At the ωB97X-D3(BJ) level, gas-phase silyl group transfer between NbBr5 and SiHCl3 producing Nb(SiCl3)Br4 and HBr (remark: an atom bridges the metal and another atom in the product) shows a newly formed Nb–Si bond distance in product 1 of 2.57 Å, a MBO of the newly formed Nb–Si bond in product 1 of 0.92 and a first product's Hirshfeld charge on niobium of 0.51 e.